First-principles data

Calculations on the (101) surface of gamma-TiAl (P4/mmm) (4.6 Å film) with GGA-PBEsol yield a vacuum work function of 4.41 eV.
With GGA-PBE, we obtain for a (110) film of RuIr (roughly 8 Å in thickness, a {100} face of the cubic parent, outermost iridium substituted with nickel) a vacuum work function of 4.55 eV.
With GGA-PBE, we obtain for CaGa2 (10-10) (P6_3/mmc) (d_slab = 3.9 Å) a vacuum work function of 3.35 eV.
With GGA-PBE, we obtain for a sheet of Ge3Bi3Sb2AsSe12 (remark: doubtful) a vacuum work function of 4.86 eV.
With RPBE, we obtain for Ta2NbGe6 (001) (C222) (d_slab = 20.2 Å) a vacuum work function of 4.20 eV.
Calculations on a sheet of NaIn2Ga3O6 with PW91 (remark: doubtful) yield a vacuum work function of 4.16 eV.
With GGA-PBE, we obtain for B2 MgY (110) (d_slab = 13.4 Å) a vacuum work function of 3.58 eV.
With GGA-PBE, we obtain for WIrO4 (010) (Cmmm) (d_slab = 13.5 Å) a vacuum work function of 4.90 eV.
In the lab, Cd (hcp, P63/mmc) shows a work function of 4.08 eV. Calculations on Cd (100) (I4/mmm) (d_slab = 13.4 Å) with LDA yield a vacuum work function of 4.23 eV.
Calculations on NaMnP (100) (P4/nmm) (d_slab = 5.6 Å) with GGA-PBE yield a vacuum work function of 3.22 eV.
Calculations on a (11-20) film of MgBi (about 9 Å thick, with Pb for the outermost Mg) with GGA-PBE (remark: doubtful) yield a vacuum work function of 3.61 eV.
Experiment gives Ca2N (R-3m) a work function of 2.6 eV (plane perpendicular to the anionic electron layer). With GGA-PBE, we obtain for the (11-20) surface of Ca2N (R-3m) (10.7 Å film) a vacuum work function of 2.26 eV.
Calculations on a (111) film of IrSi2 (around 10 angstroms thick, outermost silicon swapped out for aluminum) with BLYP (remark: doubtful) yield a vacuum work function of 3.48 eV.
With GGA-PBEsol, we obtain for Heusler VMn2Al (110) (d_slab = 6.1 Å) (remark: doubtful) a vacuum work function of 4.92 eV.
Calculations on a sheet of ordered Sn0.5Si0.5STe (Pm) (1L nanosheet) with LDA (remark: doubtful) yield a vacuum work function of 5.38 eV.
Calculations on PtGe4 (101) (P4/nbm) (d_slab = 5.7 Å) with GGA-PBE yield a vacuum work function of 4.30 eV.
Calculations on a sheet of YCl (R-3m) (1 layer) with vdW-DF-cx yield a vacuum work function of 4.64 eV.
Calculations on Ru2Rh (001) (Cmcm) (d_slab = 4.3 Å) with GGA-PBEsol yield a vacuum work function of 5.19 eV.
With r²SCAN+rVV10, we obtain for Li2AgSn (110) (F-43m) (d_slab = 9.3 Å) a vacuum work function of 4.29 eV.
Calculations on SrSi2 (11-20) (R-3m) (d_slab = 3.9 Å) with GGA-PBE yield a vacuum work function of 2.59 eV.
Calculations on La2Bi (100) (I4/mmm) (d_slab = 4.6 Å) with GGA-PBEsol yield a vacuum work function of 2.85 eV.
Calculations on a (110) film of FeAl (around 8 angstroms thick, outermost aluminum swapped out for vanadium) with LDA (remark: doubtful) yield a vacuum work function of 4.97 eV.
With WC, we obtain for the (110) surface of MnCoPdNi (Pmm2) (8.5 Å film) a vacuum work function of 4.85 eV.
Calculations on La3Sc (0001) (P6_3/mmc) (d_slab = 14.2 Å) with GGA-PBE yield a vacuum work function of 3.31 eV.